## amorphous indium gallium zinc oxide with an atomic ratio of In:Ga:Zn = 3:1:1, O atom (bonded to 3 In and 1 Zn; 2.93 Å from the defect) at an O vacancy holding one H (charge +1; as H on metal; the missing O was bonded to 2 In and 1 Ga; nearest metals Ga at 1.6 Å, In at 2.2 Å, In at 2.6 Å, In at 3.2 Å and In at 3.6 Å)
r²SCAN results
remark: not checked against measurements; a learned potential made the glass; without the cell's charged background, about 0.2 eV higher per unit of positive charge; with the core hole its sign may differ
initial-state O 1s core-level binding energy shift relative to the O average in the defect-free film: -0.26 eV
ΔEB(O 1s, initial state) with respect to the same site in the defect-free cell: 0.14 eV

## amorphous InGaZnO4, O atom (bonded to 1 In, 2 Ga and 1 Zn; 3.96 Å from the defect) at interstitial H (charge -1; as H on metal; nearest metals Ga at 1.9 Å, In at 1.9 Å, Ga at 3.2 Å, Ga at 3.2 Å and Ga at 3.4 Å)
r²SCAN results
remark: not checked against measurements; a learned potential made the glass; usually not the lowest form at this charge; includes a lasting rearrangement of the glass; without the cell's charged background, about 0.2 eV higher per unit of positive charge; with the core hole its sign may differ
initial-state O 1s core-level binding energy shift relative to the O average in the defect-free film: 0.81 eV
ΔEB(O 1s, initial state) with respect to the same site in the defect-free cell: 0.05 eV

## amorphous In-Ga-Zn oxide (In:Ga:Zn = 4:1:1), O atom (bonded to 2 In and 1 Ga; 2.88 Å from the defect) at an O vacancy holding one H (charge +1; as H on metal; the missing O was bonded to 2 In and 2 Ga; nearest metals Ga at 1.8 Å, Ga at 2.0 Å, In at 2.3 Å, In at 2.4 Å and Ga at 3.4 Å)
r²SCAN results
remark: not checked against measurements; a learned potential made the glass; without the cell's charged background, about 0.2 eV higher per unit of positive charge; with the core hole its sign may differ
initial-state O 1s core-level binding energy shift relative to the O average in the defect-free film: 0.43 eV
ΔEB(O 1s, initial state) with respect to the same site in the defect-free cell: 0.17 eV

## amorphous indium gallium zinc oxide with an atomic ratio of In:Ga:Zn = 4:2:3, O atom (bonded to 3 In; 3.04 Å from the defect) at interstitial H (charge -1; as a hydroxyl; nearest metals In at 2.6 Å, In at 2.7 Å, In at 3.0 Å, Zn at 3.0 Å and In at 3.2 Å)
r²SCAN results
remark: not checked against measurements; a learned potential made the glass; metals trap two of the electrons, and in HSE06 such forms are almost never as stable as charge +1; without the cell's charged background, about 0.2 eV higher per unit of positive charge; with the core hole its sign may differ
initial-state O 1s core-level binding energy shift relative to the O average in the defect-free film: -0.26 eV
ΔEB(O 1s, initial state) with respect to the same site in the defect-free cell: 0.08 eV

## amorphous In-Ga-Zn oxide (In:Ga:Zn = 5:1:6), O atom (of a hydroxyl; neighbours Zn at 2.02 Å (which has 4 O), In at 2.13 Å (5 O), In at 2.52 Å (6 O); H at 1.014 Å; 1.01 Å from the defect) at interstitial H (charge +1; as a hydroxyl; nearest metals Zn at 2.5 Å, In at 2.5 Å, Ga at 2.6 Å, Zn at 2.7 Å and Zn at 3.0 Å)
r²SCAN results
remark: not checked against measurements; a learned potential made the glass; includes a lasting rearrangement of the glass; without the cell's charged background, about 0.2 eV higher per unit of positive charge; with the core hole its sign may differ
initial-state O 1s core-level binding energy shift relative to the O average in the defect-free film: 0.68 eV
ΔEB(O 1s, initial state) with respect to the same site in the defect-free cell: 1.07 eV

## amorphous In-Ga-Zn oxide (In:Ga:Zn = 1:1:2), O atom (bonded to 2 In and 2 Zn; 3.56 Å from the defect) at interstitial H (charge -1; as H on metal; nearest metals Zn at 1.7 Å, In at 1.9 Å, Ga at 2.9 Å, Zn at 3.4 Å and Zn at 3.5 Å)
r²SCAN results
remark: not checked against measurements; a learned potential made the glass; usually not the lowest form at this charge; without the cell's charged background, about 0.2 eV higher per unit of positive charge; with the core hole its sign may differ
initial-state O 1s core-level binding energy shift relative to the O average in the defect-free film: 0.52 eV
ΔEB(O 1s, initial state) with respect to the same site in the defect-free cell: 0.02 eV

## amorphous indium gallium zinc oxide with an atomic ratio of In:Ga:Zn = 1:3:2, O atom (bonded to 2 In and 1 Ga; 3.43 Å from the defect) at an O vacancy holding two H (charge +2; as one H on metal and a hydroxyl; the missing O was bonded to 2 Ga and 1 Zn; nearest metals Ga at 1.7 Å, Zn at 1.9 Å, Ga at 2.5 Å, Ga at 3.1 Å and In at 3.5 Å)
r²SCAN results
remark: not checked against measurements; a learned potential made the glass; without the cell's charged background, about 0.2 eV higher per unit of positive charge; with the core hole its sign may differ
initial-state O 1s core-level binding energy shift relative to the O average in the defect-free film: -0.19 eV
ΔEB(O 1s, initial state) with respect to the same site in the defect-free cell: 0.25 eV

## amorphous In-Ga oxide (In:Ga = 3:1), O atom (bonded to 4 In; 3.11 Å from the defect) at an O vacancy holding one H (charge +1; as H on metal; the missing O was bonded to 4 In; nearest metals In at 2.1 Å, In at 2.2 Å, In at 2.3 Å, In at 3.0 Å and Ga at 3.3 Å)
r²SCAN results
remark: not checked against measurements; a learned potential made the glass; without the cell's charged background, about 0.2 eV higher per unit of positive charge; with the core hole its sign may differ
initial-state O 1s core-level binding energy shift relative to the O average in the defect-free film: 0.59 eV
ΔEB(O 1s, initial state) with respect to the same site in the defect-free cell: 0.08 eV

## In2O3 in the amorphous state, O atom (bonded to 3 In; to 4 In without the defect; 2.45 Å from the defect) at an O vacancy holding one H (charge +1; as H on metal; the missing O was bonded to 3 In; nearest metals In at 1.6 Å, In at 2.2 Å, In at 2.4 Å, In at 3.1 Å and In at 3.8 Å)
r²SCAN results
remark: not checked against measurements; a learned potential made the glass; includes a lasting rearrangement of the glass; without the cell's charged background, about 0.2 eV higher per unit of positive charge; with the core hole its sign may differ
initial-state O 1s core-level binding energy shift relative to the O average in the defect-free film: -0.26 eV
ΔEB(O 1s, initial state) with respect to the same site in the defect-free cell: -0.24 eV

## amorphous indium gallium zinc oxide with an atomic ratio of In:Ga:Zn = 5:1:3, O atom (bonded to 2 In and 1 Zn; to 2 In and 2 Zn without the defect; 2.92 Å from the defect) at an O vacancy holding two H (charge 0; as two H on metals; the missing O was bonded to 3 In and 1 Zn; nearest metals In at 1.9 Å, In at 2.5 Å, In at 2.5 Å, Zn at 2.6 Å and In at 3.6 Å)
r²SCAN results
remark: not checked against measurements; a learned potential made the glass; with the core hole its sign may differ
initial-state O 1s core-level binding energy shift relative to the O average in the defect-free film: -0.64 eV
ΔEB(O 1s, initial state) with respect to the same site in the defect-free cell: -0.50 eV